Compound, System, Functional, Remark, ¹⁷O QCC (C_Q) [MHz]
InGaZnO4 in the amorphous state, "O atom (bonded to 2 In and 1 Ga; 3.27 Å from the defect) at an O vacancy holding one H (charge -1; as H on metal; the missing O was bonded to 2 Ga and 1 Zn; nearest metals Ga at 1.6 Å, Zn at 1.6 Å, Ga at 1.9 Å, Zn at 3.6 Å and Ga at 3.8 Å)", HSE06 on r2SCAN geometries, "such values missed their lab check; a learned potential made the glass; metals trap two of the electrons, and in HSE06 such forms are almost never as stable as charge +1; includes a lasting rearrangement of the glass", 4.66